DFT results

| Compound | Case | Method | Shortest Co-Ru distance from the solute [Å] | Bader charge of the Co solute [e] | Hirshfeld magnetic moment of the Co solute [μB] | Voronoi volume of the Co solute [Å³] |
|---|---|---|---|---|---|---|
| cobalt impurity at the (11-24)[1-100] symmetric tilt boundary in hexagonal close-packed ruthenium | solute at its minimum-energy site, area per solute 0.65 nm² | DFT (r2SCAN) | 2.31 | 0.18 | 1.63 | 13.5 |